Simulation summary

With r2SCAN+rVV10, we obtain for 5-atom Re nucleus on a Mo(110) substrate (lowest flat-lying form) a shortest Re-Re internuclear distance in the cluster of 2.48 angstrom, a closest contact with a surface Mo atom of 2.35 angstrom, a net atomic charge summed over the cluster, Bader method of -1.84 e, a sum of the Hirshfeld spin moments of the cluster atoms of 0.0 μB and a cluster–support adhesion energy, E_adh (gas-phase cluster fixed in the adsorbed geometry as reference, positive for binding) of 21.70 eV. Calculations on the reaction Ge-Se + H2 → Ge-H + H-Se of one molecule with one Ge-Se bond in amorphous GeSe (mean over 3 typical bonds) with r2SCAN on r2SCAN+rVV10 geometries (remark: barely checked against measurements; a learned potential made the glass; probably about 0.2 eV too low, to judge by coupled cluster on molecules; many such bonds gave no path; at some sites the attacked bond doesn't fully break) yield a barrier height from the molecule's lowest-energy configuration adjacent to the bond of 1.57 eV. Calculations on Er replacing Te in paratellurite (tellurium dioxide) with DFT-r2SCAN yield a Bader charge of the Er atom in charge state +2 of 2.28 e, a Bader charge of the Er atom in charge state +1 of 2.30 e and a Bader charge of the Er atom in charge state -1 of 2.27 e. With r2SCAN on HSE06 geometries, we obtain for As on Ga's site in zinc-blende GaP (F-43m) (charge -1, spin 1/2, about C3v symmetry) a combined contribution of all arsenic atoms to the net spin magnetisation of 0.30 electrons, a combined contribution of all gallium atoms to the net spin magnetisation of 0.13 electrons and a combined contribution of all phosphorus atoms to the net spin magnetisation of 0.57 electrons. With PBE0-D3(BJ)//ωB97X-D3(BJ), we obtain for the reactant complex of the gas-phase protolysis AlF3 + HBr → AlBrF2 + HF (singlet) (remark: not checked against measurements) a ΔH(298 K) relative to separated reactants of -47.2 kJ/mol. Calculations on a Si dangling bond (backed by three Si) with added F near the interface of HfO2/SiO2 on Si(001) (model 2) (0.8 Å into the Si from interface 1, the upper (001) face of Si against SiO2) with HISS (remark: one site in one model; the site was built around H, so may be tight; a lower structure may be missing; not checked against measurements) yield a passivation energy E_pass vs. molecular F₂ (EF = Ev + Eg/2 of Si, exothermic if negative) of -5.15 eV and a ΔE_rxn for passivation (HF in, 1/2 H₂ out, EF at Si midgap, neg. = exothermic) of -2.11 eV. With HSE06 on r2SCAN geometries, we obtain for interstitial Rh in amorphous ZrSiO₄ (mean over cells' lowest sites) (remark: not checked against measurements; a learned potential made the glass) a triple donor level (+3/+2) above Ev of 1.91 eV, a double donor level (+2/+1) above Ev of 2.50 eV, a donor level (+1/0) above Ev of 3.70 eV and an acceptor level (0/-1) above Ev of 4.11 eV. With RPBE on r2SCAN geometries, we obtain for vacancy-mediated migration of Ag in cubic RuTi (Pm3̄m, No. 221) (on Ti's site, paired with a vacancy of Ti) (remark: the same calculation in r2SCAN missed its lab check; may not be converged with the cell's size; an upper bound) an activation energy of diffusion at a fixed vacancy concentration of 2.71 eV. With PBEsol (partly with r2SCAN force constants) + T-matrix and Boltzmann transport, we obtain for P at an interstitial site in hexagonal gallium(III) nitride (neutral, 1 unpaired electron, 1e20 defects/cm³, averaged over directions) (remark: the same calculation in r2SCAN missed its lab check; leaves out scattering by the defect's spin or reorientation; from a small supercell, whose images affect the defect strongly) a kL (T = 300 K, boundary scattering length 20 nm) of 14.3 W/m-K, a kL (T = 300 K, boundary scattering length 100 nm) of 28.8 W/m-K and a kL (T = 300 K, boundary scattering length 1000 nm) of 51.6 W/m-K. With PBEsol on HSE06 geometries, we obtain for In replacing Hf complexed with H at an interstitial site in baddeleyite-type hafnium dioxide (charge +1, spin 1/2, about C1 symmetry, nucleus: In with 6 O at 2.07 to 2.33 Å, part of the defect, 2.51 Å from the atom with the most spin) a NQCC of ¹¹⁵In of 135 MHz and a Voronoi spin population of the atom of 0.003 electrons. Calculations on an O atom (neighbours Ga at 1.79 Å (which has 4 O), Zn at 1.90 Å (4 O), Ga at 1.96 Å (5 O)) in amorphous Ga-Zn oxide (Ga:Zn = 2:1) (defect-free, quenched sample 1, 1 eV broadening, energy scale calibrated to ZnO's measured peak) with LAK with a full core hole on r2SCAN geometries (remark: such values missed their lab check; a learned potential made the glass) yield an onset energy of the oxygen K-edge NEXAFS spectrum at the 0.25 Mb level of 532.27 eV, an E_centroid (O K-edge XAS, 528–548 eV) of 539.16 eV, a position of the 1st of 4 absorption peaks at the O K edge of 533.9 eV, an E_peak (O K-edge XAS, 2nd of 4 peaks) of 537.4 eV, an energy of the 3rd of 4 peaks in the O K-edge XAS spectrum of 539.3 eV and an O K-edge XAS peak position (4th of 4 peaks) of 543.9 eV. With DFT-r2SCAN, we obtain for an O atom (bonded to 1 In and 2 Ga; 3.33 Å from the defect) at an O vacancy holding one H (charge -1; as H on metal; the missing O was bonded to 3 In and 1 Ga; nearest metals Ga at 1.6 Å, In at 1.8 Å, In at 2.3 Å, In at 2.7 Å and In at 3.4 Å) in amorphous indium gallium zinc oxide with an atomic ratio of In:Ga:Zn = 3:1:1 (remark: not checked against measurements; a learned potential made the glass; metals trap two of the electrons, and in HSE06 such forms are almost never as stable as charge +1; without the cell's charged background, about 0.2 eV higher per unit of positive charge; with the core hole its sign may differ) an initial-state O 1s core-level binding energy shift relative to the O average in the defect-free film of 0.14 eV and a change in the atom's initial-state O 1s binding energy on introducing the defect of -0.06 eV. With harmonic transition-state theory on r2SCAN+rVV10//rev-vdW-DF2, we obtain for AlBrI₃(ads) → AlI₃(ads) + Br(ads) on Al-terminated D023-ZrAl₃(110) (remark: the same calculation in rev-vdW-DF2 missed its lab check on barriers; only an estimate, as no saddle converged; further bonds break past the saddle) a log10(kf/s⁻¹) at 200 °C of 5.6, a log10(kf/s⁻¹) at 300 °C of 6.8, a log10(kf/s⁻¹) at 400 °C of 7.6 and a log10 of the site-normalized backward rate constant in s⁻¹ at unit coverages, 300 °C of -3.9. Calculations on an H atom (of a hydroxyl; nearest O at 0.989 and 1.63 Å; its O has Ga at 1.85 Å (which has 5 O), Zn at 1.94 Å (4 O)) at an O vacancy holding two H (charge +2; as one H on metal and a hydroxyl; the missing O was bonded to 3 Ga and 1 Zn; nearest metals Ga at 1.8 Å, Ga at 2.0 Å, Ga at 2.4 Å, Zn at 2.7 Å and Ga at 3.5 Å) in amorphous indium gallium zinc oxide with an atomic ratio of In:Ga:Zn = 1:4:1 with DFT-r2SCAN (remark: such values missed their lab check, which had only other elements; a learned potential made the glass) yield a ²H quadrupolar coupling constant (C_Q) of 0.211 MHz and a quadrupole asymmetry parameter η of 0.09. Calculations on Si-doped BAs (F-43m, 6.25% of As sites substituted, 2.3×10²¹ cm⁻³) (periodic array of neutral dopants, at the undoped r2SCAN lattice, no spin-orbit coupling) with HSE06 on r2SCAN geometries (remark: this method missed its lab check) yield a calculated doping-induced band gap change between the host-like band edges of -0.150 eV. Calculations on F replacing O complexed with La replacing Zr in monoclinic zirconium oxide (P2₁/c, No. 14) (charge +1, spin 1/2, on the O site with 3 Zr at a mean 2.09 Å, about C1 symmetry, nucleus: Zr with 7 O at 2.03 to 2.47 Å, 2.06 Å from the atom with the most spin) with DFT-HSE06 (remark: a lower, rearranged state exists; the isotropic part is numerically unsure by about 3 MHz; the isotropic part lacks core polarization) yield a smallest-magnitude principal value of the ⁹¹Zr hyperfine tensor of 13.6 MHz, an A(⁹¹Zr) principal value (middle in magnitude) of 15.1 MHz and an A(⁹¹Zr) principal value (largest in magnitude) of 17.0 MHz. Calculations on a single Ag adatom on Si(111), with one F on each top Si atom with transition-state theory on r2SCAN+rVV10 (remark: this method missed its lab check on barriers; may depend on the cell and k-mesh; an idealized termination) yield a k_hop per path along the easiest direction (T = 25 °C) of 3.1e+09 s⁻¹, a k_hop per path along the easiest direction (T = 100 °C) of 1.1e+10 s⁻¹ and a k_hop per path along the easiest direction (T = 250 °C) of 4.4e+10 s⁻¹. With RPBE//rev-vdW-DF2, we obtain for Zn(C₂H₅)₂(a) → Zn(C₂H₅)(a) + C₂H₅(a) on oxygen-precovered ruthenium (0001) at 9.8 O nm⁻² (1.02 nm² cell) (remark: it may split as it lands; the reactant is unbound in this method, so this means little) a forward barrier Ea,fwd, referenced to the adsorbed reactant of 0.11 eV. With r2SCAN on r2SCAN+rVV10 geometries, we obtain for a Fe atom (in C4FeO4; bonded to 4 C, and to O of the surface) of the adsorbed product of the step Fe(CO)5 → Fe(CO)4* + CO on (101) surface of α-cristobalite SiO₂ with a single-silanol density of 4.9 nm⁻² (coverage 0.61 per nm²) (remark: the product may have lower forms) a ground-state partial charge on Fe from Bader analysis of 0.80 e. Calculations on the formation of Cu(C₂H₅)I₂ from CuI and CH₃CH₂I by gas-phase oxidative addition with PW6B95-D3(BJ) on a saddle from the learned potential OrbMol-v2 (remark: not checked against measurements; DFT didn't confirm this saddle; backside and radical paths weren't searched) yield a singlet TS electronic energy with respect to the isolated reactants of -39.3 kJ/mol. With DFT-r2SCAN, we obtain for a C antisite on the Si site complexed with a Si vacancy in 4H-silicon carbide (P6₃mc, No. 186) (on the hexagonal site of Si and the hexagonal site of Si, net spin 1 μB at charge +1 and 0 μB at charge 0) (remark: the same atoms are lower as another defect; may be a broken-symmetry spin state; the spin is unsure; from an extrapolated curve; such barriers missed their lab check, and real ones can be far lower) a ΔEb for electron capture, q = +1 (classical, from potential energy curves along the configuration coordinate) of 1.29 eV and a Marcus barrier height for hole trapping at the defect with charge 0 of 0.08 eV. Calculations on Co(CH3C(O)CC(CH3)O)(acac)2 adsorbed on Co/Si-terminated CoSi2(110) (acac: acetylacetonate) with optB88-vdW//rev-vdW-DF2 (remark: the same calculation in rev-vdW-DF2 missed its lab check; some starts fell apart, so it may be short-lived) yield a formation energy referenced to solid Co and gas-phase CH₄, H₂O and H₂ of 12.53 eV. With LAK on r2SCAN geometries, we obtain for a Zn atom (bonded to 4 O at 1.96 to 2.03 Å) in amorphous In-Zn oxide (In:Zn = 1:2) (defect-free, quenched sample 5) (remark: such values missed their lab check; a learned potential made the glass) a ⁶⁷Zn NMR quadrupolar coupling parameter C_Q of 21.4 MHz. With r2SCAN+rVV10, we obtain for P21/c Hf₀.₅Zr₀.₅O₂ co-doped with 6.25% Y on the cation sublattice and 3.12% H on the anion sublattice (stress-free, one quasi-random Hf15Zr15Y2O62H2 cell) a Z*(Y), mean of 3.85 e, a Z*(Hf), mean of 5.14 e, a Z*(Zr), mean of 5.21 e, a Z*(O), mean of -2.60 e and a Z*(H), mean of -0.90 e.